Task: estimate the WC result for Al4 Co3 Pt1 (space group P4/mmm, tetragonal).
Answer: reflectance at 589 nm 47.17 %, index of refraction at 589 nm 2.631, extinction coefficient at 589 nm 2.595, index of refraction at 193 nm 2.181 and extinction coefficient at 193 nm 2.321

Task: estimate the MACE-MPA-0 (machine-learned potential) result for Se4 Zr5 (space group I4/m, tetragonal).
Answer: G_VRH 40.46 GPa, Young's modulus (Voigt–Reuss–Hill average) 104.8 GPa, C11 127.9 GPa, C12 62.49 GPa, C13 57.53 GPa and C33 156.5 GPa

Task: estimate the MS-PBEl result for Au1 Li2 (space group Immm, orthorhombic).
Answer: D(E) averaged from about 0.2 eV below to about 0.2 eV above EF 0.268 states/eV per atom and ⟨vF⟩ 8.229 10⁵ m/s

Task: estimate the DFT-HSE06 result for Ca2 Co7 Lu1 P3 (space group I-4m2, tetragonal) (remark: doubtful: the cell isn't fully relaxed).
Answer: E_f -0.55 eV atom⁻¹

Q: What does DFT-HSE06 give for Cs2TiF2Br4 (space group C2/m)?
A: The E_f is -2.29 eV atom⁻¹.

Task: estimate the SevenNet-l3i5 (machine-learned potential) result for Mo9 Ti1 Zr2 (space group Immm, orthorhombic).
Answer: G_VRH 27.59 GPa, Young's modulus (Voigt–Reuss–Hill average) 79.18 GPa, polycrystalline Poisson's ratio ν (Hill average) 0.435, longitudinal sound speed in the polycrystalline material 5.140 km s⁻¹, transverse acoustic velocity vT in polycrystalline form 1.742 km s⁻¹ and Debye temperature ΘD from the average sound velocity 231.0 K

Task: estimate the DFT-r2SCAN result for Au4 Li4 Pt1 (space group I4/mmm, tetragonal).
Answer: E_f -0.54 eV atom⁻¹

Task: estimate the PET-MAD-S 1.6 (machine-learned potential) result for ordered Ba0.8Sr0.2Te (space group R-3m, rhombohedral).
Answer: volume per atom 42.4 A^3/atom

Task: estimate the DFT-PBEsol result for B4 Fe1 Pd3 (space group Pmm2, orthorhombic) (spin spiral, turn angle 120°).
Answer: highest spin magnetic moment among all atomic sites 1.278 μB

Task: estimate the DFT (LDA) result for C8H4Cl2O2 (space group C2/c, monoclinic).
Answer: E_f -0.20 eV atom⁻¹

Q: What does LAK give for Ge1 Pd2 (space group P4/nmm, tetragonal) ((001) in-plane biaxial strain of +2.4%)?
A: The calculated Eg is 0.00 eV.

Task: estimate the HSE03 result for layered LiCrO2 (+1.6% strain along the [0001] axis, no transverse cell relaxation) (remark: not the ground state).
Answer: calculated Eg 3.84 eV

Task: estimate the MACE-MPA-0 (machine-learned potential) result for In1 Sb3 Te4 Y8 (space group R-3m, rhombohedral).
Answer: C44 45.67 GPa, polycrystalline Poisson's ratio ν (Hill average) 0.267, longitudinal sound speed in the polycrystalline material 3.980 km s⁻¹, transverse acoustic velocity vT in polycrystalline form 2.243 km s⁻¹ and Debye temperature ΘD from the average sound velocity 239.2 K

Task: estimate the rev-vdW-DF2 result for C3 S2 (space group Cmce, orthorhombic) (+1.5% [100]/[010] shear strain).
Answer: calculated direct band gap 1.777 eV

Q: What does HSE12s give for Rh3 Ti5 (space group Im-3m, cubic)?
A: The wavenumber of the lowest-lying optical phonon at the Brillouin zone centre (negative if imaginary) is 128.9 cm⁻¹.

Q: What does EAM (force field) give for TiTa2W5 (space group Pm) (remark: without LO-TO splitting)?
A: The highest-frequency Γ mode without LO–TO splitting is 279 cm⁻¹.